Computed values

When ZrO2, antipolar o-phase (Pbca), Ge on 6.25% of cation sites, 1.56% of O sites vacant and uncompensated (no applied stress, one SQS realization with cell contents Zr30Ge2O63) is calculated with PBEsol (remark: not checked against measurements), the energy relative to the polar Pca21 phase is -4.0 meV per formula unit. When antipolar orthorhombic HfO2 (Pbca) with 12.5 cat.% Gd, 6.25 cat.% Ce and charge-compensating oxygen vacancies (3.12% of O sites) (no applied stress, one SQS realization with cell contents Hf26Gd4Ce2O62) is calculated with r2SCAN+rVV10 (remark: not checked against measurements; the polar phase is strongly distorted), the energy relative to the polar Pca21 phase is -4.1 meV per formula unit.